| formula | case | functional | remark | ¹⁷O C_Q [MHz] | η (EFG) |
|---|---|---|---|---|---|
| amorphous InGaZnO4 generated with a cooling rate of 270 K/ps | O atom (bonded to 1 In, 1 Ga and 1 Zn; 3.43 Å from the defect) at an O vacancy holding one H (charge -1; as H on metal; the missing O was bonded to 1 In, 1 Ga and 2 Zn; nearest metals Ga at 1.9 Å, Zn at 2.1 Å, In at 2.3 Å, Ga at 2.4 Å and Zn at 2.5 Å) | DFT-r2SCAN | such values missed their lab check; a learned potential made the glass; metals trap two of the electrons, and in HSE06 such forms are almost never as stable as charge +1 | 5.22 | 0.41 |